{"compound": "Ba4GeN4", "space_group": "No. 2", "method": "HSE06 hybrid DFT", "calculated energy gap [eV]": 2.1}
{"compound": "MgSnAsP", "space_group": "No. 24", "method": "r²SCAN+rVV10", "second-order elastic constant C44 [GPa]": 37.7, "second-order elastic constant C55 [GPa]": 37.9, "second-order elastic constant C66 [GPa]": 34.4}
{"compound": "Ba2YbCmO6", "space_group": "No. 225", "method": "r2SCAN meta-GGA", "magnitude of the Yb spin magnetic moment with spin-orbit coupling [μB]": 0.89, "Cm spin moment magnitude (with SOC) [μB]": 4.86, "total spin mag. moment incl. SO coupling [μB per formula unit]": 3.98}
{"compound": "MnPd7", "space_group": "No. 65", "method": "r2SCAN meta-GGA", "electric field gradient (EFG) Vzz at manganese nuclei [×10²¹ V/m²]": 0.46, "Mn-site field-gradient asymmetry parameter": 0.92, "Mn quadrupolar coupling constant CQ (absolute value) [MHz]": 3.71, "highest NQR transition frequency for Mn [MHz]": 0.994}
{"compound": "SrPdGa3", "space_group": "I4mm", "method": "r2SCAN meta-GGA", "bare Drude plasma energy [eV]": 5.85, "unscreened plasma energy (minimum over polarisation directions) [eV]": 5.36, "lowest bulk plasmon energy [eV]": 12.69, "−ε1/ε2 at 633 nm": 1.2, "percentage of solar radiation absorbed by an opaque slab [%]": 30, "daylight transmittance of a 10 nm film [%]": 32}
{"compound": "BaNi2Bi2", "space_group": "No. 12", "method": "r2SCAN meta-GGA", "average interband ε₂ between 800 and 2500 nm": 24}
{"compound": "Ca4In5", "space_group": "No. 194", "method": "r2SCAN meta-GGA", "remark": "metallic, and in good metals electrons carry most of the heat", "B/G": 2.44, "longitudinal wave speed cL [km s⁻¹]": 3.49, "shear wave velocity [km s⁻¹]": 1.80, "mean sound speed [km s⁻¹]": 2.01, "ΘD [K]": 193, "amorphous limit of the lattice thermal conductivity [W/(m·K)]": 0.41}
{"compound": "Bi2MgTiO6 (bismuth magnesium titanate)", "space_group": "No. 1", "method": "r2SCAN meta-GGA", "volume [A^3/atom]": 14}
{"compound": "CaY2S4", "space_group": "Cmcm", "method": "r2SCAN meta-GGA", "compression modulus [GPa]": 69}
{"compound": "Ba2Ru2Ge2N", "space_group": "C2/m", "method": "r2SCAN meta-GGA", "shortest Ru–N bond length [angstrom]": 1.86, "shortest Ru–Ge bond length [angstrom]": 2.45, "shortest Ba–N bond length [angstrom]": 2.97}
{"compound": "C12H7F4I2NO", "space_group": "P-1", "method": "r²SCAN+rVV10", "formation energy per atom [eV atom⁻¹]": -0.3}
{"compound": "Cs3Na3CdBr8", "space_group": "No. 166", "method": "r²SCAN+rVV10", "in-plane electron effective mass m*ab [m₀]": 0.46, "conduction-band effective mass along c [m₀]": 0.52}
{"compound": "CaAgAu2Zn2", "space_group": "No. 164", "method": "r2SCAN meta-GGA", "average Ca Bader charge [e]": 1.45, "average Ag Bader charge [e]": -0.05, "average Au Bader charge [e]": -1.03, "average Zn Bader charge [e]": 0.33}
{"compound": "Ti4Rh3", "space_group": "No. 148", "method": "r2SCAN meta-GGA", "ε2^inter(0.5 eV)": 106, "ε2^inter(0.75 eV)": 81, "ε2^inter(1 eV)": 54, "ε2^inter(1.25 eV)": 45, "ε2^inter(1.5 eV)": 36, "ε2^inter(2 eV)": 18}
{"compound": "Mn12Fe17", "space_group": "No. 217", "method": "r2SCAN meta-GGA", "volume [A^3/atom]": 12}
{"compound": "YScNi10", "space_group": "No. 47", "method": "r2SCAN meta-GGA", "minimum Ni–Ni interatomic distance [angstrom]": 2.36, "shortest Sc–Ni bond length [angstrom]": 2.69, "shortest Y–Ni bond length [angstrom]": 2.79}